formula, system, theory, remark, IR intensity per cell with the field normal to the surface [km/mol]
amorphous SiO2 surface carrying 4.1 × 10¹⁴ OH/cm², "band of the bend of OH bonded to Si (the higher in wavenumber of 2 such; one mode per cell) at the reacting site after the step O-H* + SiMe3(OEt) → O-SiMe2(OEt)* + CH4, 1.5 nm² cell", rev-vdW-DF2, "not checked against measurements; one small patch, and a learned potential made the glass; the product may have lower forms", 39